We ran DFT-PBEsol on a free-standing 2D crystal of Bi5SbS9 (+1% biaxial strain in its plane) and found that its electron affinity is 5.41 eV.